Calculated properties

When ZrNbTe4 in C2/m is calculated with OFR2, the density of states within about 0.4 eV of the Fermi energy is 0.567 states/eV per atom.
When the (001) surface plane of KSbF6 in Fm-3m (d_slab = 4.5 Å) is calculated with HSE06@PBE, the conduction band minimum below the vacuum level is 3.32 eV.
We ran PBEsol on the neutral point defect V(Au) (12-fold site) in Au5AgGa in P4/mmm (28-site supercell, all Δμ = 0 relative to the elemental phases) and found that its defect formation enthalpy ΔH_f is 0.75 eV.
We ran LDA on SrRu2GeP in I4mm and found that its density of states within about 0.4 eV of the Fermi energy is 0.451 states/eV per atom.
When the neutral point defect Sb(Ga) (site 2 of 5) in InGa5P3Sb3 in P1 (24-atom simulation cell) is calculated with r²SCAN, the average outward breathing displacement of the defect's nearest neighbours is 0.250 Å and the largest displacement of a host atom is 0.871 Å.
When Mg5CdS6 in C2/m is calculated with PBEsol, the calculated minimum direct band gap is 1.995 eV.
We ran PET-OMat-S (machine-learned potential) on the neutral point defect Co(Ir) in TiIrCo2 in P4/mmm (32-site supercell, all Δμ = 0 relative to the elemental phases) and found that its defect formation enthalpy ΔH_f is 0.80 eV.
We ran HSE06 on the (100) surface of Mg2Zn3S5 in I-4m2 (3.9 Å film) and found that its ⟨d_NN⟩ is 2.278 Å, its film thickness (nucleus to nucleus) is 2.395 Å and its shortest interatomic distance d_min is 2.248 Å.
When SiO2 in Cmc21 is calculated with r²SCAN, the calculated largest gap near E_F is 6.225 eV and the calculated ε(lowest unoccupied) − ε(highest occupied) is 6.225 eV. In experiments on SiO2 (quartz, P3121), the band gap is 9.0 eV (approximate).
When Na4SiCN4 in C2/m is calculated with AM05 (remark: doubtful: it includes the strain energy of another functional's geometry), the heat of formation is -0.23 eV atom⁻¹.
When the (100) surface plane of YCuBi2 in P4/nmm (d_slab = 6.7 Å) is calculated with r²SCAN, the density of states within about 0.2 eV of the Fermi energy is 0.500 states/eV per atom.
We ran PBEsol on the neutral point defect V(P) (9-fold site) in TiCr6P4 in P-6m2 (33-atom simulation cell) and found that its average outward breathing displacement of the defect's nearest neighbours is -0.165 Å and its largest displacement of a host atom is 0.588 Å.
When the (001) surface plane of NiV2S4 in C2/m (d_slab = 15.6 Å) is calculated with vdW-DF2 (remark: doubtful: it includes the strain energy of another functional's geometry), the E_surf is 1.75 J/m².
We ran HSE06 on the point defect As(S) (site 1 of 5) in HgZn6S5Se2 in Cm (substituted fraction x = 1/15) and found that its substitution energy E_sub is 2.73 eV.
When TaCrP in P-62m is calculated with optB88-vdW, the heat of formation is -0.62 eV atom⁻¹.
We ran SCAN+rVV10 on Au3Cu2Ge in P4/mmm (remark: doubtful: it includes the strain energy of another functional's geometry) and found that its heat of formation is -0.01 eV atom⁻¹.